According to r2SCAN with HSE06 band edges, Y vacancy in Ba2YTaO6 (space group I4/m) (in the growth that favours it most) (remark: further charges may be stable) has an energy of formation for net charge +1 with the electron chemical potential at the VBM of 2.75 eV, an energy of formation for net charge 0 with the electron chemical potential at the VBM of 4.21 eV, an energy of formation for net charge -1 with the electron chemical potential at the VBM of 6.28 eV and an energy of formation for net charge -3 with the electron chemical potential at the VBM of 7.97 eV.

At the r2SCAN with HSE06 band edges level, a substitutional Ge impurity at the Sb site (Ge_Sb) in half-Heusler PtTbSb (remark: 4f levels left out) shows a (0/-) acceptor level above the valence band of 0.01 eV and a (0/-) acceptor level below the conduction band of 0.80 eV.

According to HSE06, the (011) surface of AsPO4 (space group Pnma) (ending in As over O, from the bulk band edges) has an E_vac − E_CBM of 2.44 eV.

According to r2SCAN, the (001) surface of Sm-Ir compound Sm₅Ir₂ (space group #15) (terminated by a half layer of Sm, with Sm and SmIr beneath) has a mean tensile surface stress (τ11 + τ22)/2 of 1.0 N/m.

At the r2SCAN level, the (112) surface of Ba₂AgF₈ (barium silver fluoride) (space group #71) (F-terminated, with Ba beneath) shows a depth of empty surface states below the conduction band minimum of 0.34 eV and a mean tensile surface stress (τ11 + τ22)/2 of 0.9 N/m.

According to r2SCAN+rVV10, VOF₃ (space group #14) has a basal spacing of the crystal of 5.48 Å and a closest atomic contact between neighboring layers of 2.88 Å.

At the HSE06 level, the (100) surface of TiSi₂O₆ (space group #15) (terminated by a half layer of O, with Si, a half layer of O and O beneath, from the bulk band edges) shows a VBM depth below vacuum of 9.37 eV.

At the r2SCAN+rVV10 with HSE06 band edges level, a substitutional Ni impurity at the Li site (Ni_Li) in LiRb₅O₂Te (space group #123) (remark: further charges may be stable; Its formation energy is below zero at every Fermi level, so either the crystal takes up this defect in bulk, or a competing phase that would limit it isn't listed) shows a (+/0) donor level above the valence band of 1.35 eV and a (+/0) donor level below the conduction band of 0.60 eV.

According to r2SCAN+rVV10, HgMgSeS (space group #160) has an E_hull of 99 meV atom⁻¹, an E_coh per atom of 2.96 eV atom⁻¹, a density of 5.44 g/cc and a formation energy per atom including spin-orbit coupling of -0.886 eV atom⁻¹.

According to r2SCAN with HSE06 band edges, a substitutional F impurity at the O site (F_O) in LiC₂O₂ (space group #12) (Wyckoff site 4i, x = 0.19, y = 0, z = 0.13) has an unpaired electron count at charge +1 of 0.00, an unpaired electron count at charge 0 of 1 and an unpaired electron count at charge -1 of 0.00.

At the DD-RSH-CAM level, a substitutional Gd impurity at the Ta site (Gd_Ta) in B-Ta₂O₅ (space group #15) (remark: further charges may be stable; 4f levels left out) shows a (0/-) acceptor level above the valence band of 1.61 eV, a (0/-) acceptor level below the conduction band of 4.10 eV, a (-/2-) double acceptor level above the valence band of 2.14 eV and a (-/2-) double acceptor level below the conduction band of 3.57 eV.

At the r2SCAN+rVV10 with HSE06 band edges level, a missing Te atom (v_Te) in Ge₂As₂Te₅ (space group #164) (2d site at (1/3, 2/3, 0.41), at the chemical potential limit minimizing the defect formation energy) (remark: further charges may be stable) shows an energy of formation for net charge +2 with the electron chemical potential at the VBM of 0.64 eV, an energy of formation for net charge +1 with the electron chemical potential at the VBM of 0.69 eV and an energy of formation for net charge 0 with the electron chemical potential at the VBM of 1.04 eV.

At the r2SCAN level, the (103) surface of Ba₃In₂O₆ (barium indium oxide) (space group #139) (Ba-terminated, with 2 O beneath, from the bulk band edges) shows an E_vac − E_CBM of 2.01 eV.

According to r2SCAN, the (100) surface of Sc-Pd-Pt-Ga compound ScPdPtGa (space group #216) (terminated by a half layer of PdPt, with ScGa beneath) has a workfunction of 4.43 eV.

According to r2SCAN, the (01-11) surface of Tl2TiF6 (space group P-3m1) (ending in 2 F over F) has an out-of-plane displacement of outer fluorine atoms (positive away from the slab centre) of -0.05 Å.

According to r2SCAN+U, a random solid solution of Mg₀.₇₅Co₀.₂₅F₂ (space group #136) has a V/N of 11.1 Å³/atom.